DFT results

PBEsol+DMFT gives NiLuSi2 in Cmcm, #63 a largest long-lived d-shell local moment in the paramagnetic state of 0.063 μ_B, a largest instantaneous d-shell magnetic moment of 0.994 μ_B and a ratio of the quasiparticle effective mass to the band mass of 1.083.
PBEsol+DMFT gives ScAuPd4 in F-43m a largest long-lived d-shell local moment in the paramagnetic state of 0.039 μ_B, a largest instantaneous d-shell magnetic moment of 0.694 μ_B and a ratio of the quasiparticle effective mass to the band mass of 1.054.
PBEsol+DMFT predicts that TiAg in Pm-3m (on the lattice of TiRu) has a largest long-lived d-shell local moment in the paramagnetic state of 0.561 μ_B, a largest instantaneous d-shell magnetic moment of 1.765 μ_B and a ratio of the quasiparticle effective mass to the band mass of 1.504.
PBEsol+DMFT predicts that CaLaPd2Pb2 in P-3m1 has a largest long-lived d-shell local moment in the paramagnetic state of 0.021 μ_B, a largest instantaneous d-shell magnetic moment of 0.659 μ_B and a ratio of the quasiparticle effective mass to the band mass of 1.007.
PBEsol+DMFT predicts that ZnNi6Ge in P-6m2, #187 has a largest long-lived d-shell local moment in the paramagnetic state of 0.163 μ_B, a largest instantaneous d-shell magnetic moment of 0.997 μ_B and a ratio of the quasiparticle effective mass to the band mass of 1.748.
PBEsol+DMFT predicts that Cu2Fe4Ti5Zr in I4/mmm, #139 has a largest long-lived d-shell local moment in the paramagnetic state of 0.227 μ_B, a largest instantaneous d-shell magnetic moment of 1.706 μ_B and a ratio of the quasiparticle effective mass to the band mass of 1.230.
PBEsol+DMFT predicts that BiMnCa2O6 in C2/m, #12 (under uniaxial strain of -1.6% in the [010] direction) has a largest long-lived d-shell local moment in the paramagnetic state of 3.140 μ_B and a largest instantaneous d-shell magnetic moment of 3.341 μ_B.
PBEsol+DMFT predicts that CrMoSb4 in Cm, #8 has a largest long-lived d-shell local moment in the paramagnetic state of 2.495 μ_B and a largest instantaneous d-shell magnetic moment of 3.048 μ_B.
PBEsol+DMFT gives iron telluride in Fm-3m, #225 (remark: not the ground state) a largest long-lived d-shell local moment in the paramagnetic state of 2.413 μ_B and a largest instantaneous d-shell magnetic moment of 2.639 μ_B.
PBEsol+DMFT gives TiScN2 in P4/mmm, #123 (using the ScZrN2 cell parameters) a largest long-lived d-shell local moment in the paramagnetic state of 0.131 μ_B, a largest instantaneous d-shell magnetic moment of 1.405 μ_B and a ratio of the quasiparticle effective mass to the band mass of 1.224.
PBEsol+DMFT gives Ti3Te4 in C2/m, #12 (using the Ga3Te4 cell parameters) a largest long-lived d-shell local moment in the paramagnetic state of 1.473 μ_B, a largest instantaneous d-shell magnetic moment of 1.940 μ_B and a ratio of the quasiparticle effective mass to the band mass of 2.347.
PBEsol+DMFT gives Co13Cr3 in Amm2, #38 a largest long-lived d-shell local moment in the paramagnetic state of 0.644 μ_B, a largest instantaneous d-shell magnetic moment of 2.089 μ_B and a ratio of the quasiparticle effective mass to the band mass of 1.724.
PBEsol+DMFT predicts that CrInO2 in C2/m, #12 has a largest long-lived d-shell local moment in the paramagnetic state of 2.908 μ_B and a largest instantaneous d-shell magnetic moment of 3.055 μ_B.
PBEsol+DMFT predicts that NiFe2Mn in P4/mmm, #123 (biaxial ε_∥ = +1.6%, (001) plane) has a largest long-lived d-shell local moment in the paramagnetic state of 1.168 μ_B, a largest instantaneous d-shell magnetic moment of 2.214 μ_B and a ratio of the quasiparticle effective mass to the band mass of 2.442.
PBEsol+DMFT predicts that Zr4FeNiBi2 in Pm has a largest long-lived d-shell local moment in the paramagnetic state of 0.264 μ_B, a largest instantaneous d-shell magnetic moment of 1.781 μ_B and a ratio of the quasiparticle effective mass to the band mass of 1.121.
PBEsol+DMFT predicts that AgCr4MnSe8 in F-43m (-2.4% biaxial strain in the (001) plane, other dimensions held) has a largest long-lived d-shell local moment in the paramagnetic state of 4.129 μ_B and a largest instantaneous d-shell magnetic moment of 4.218 μ_B.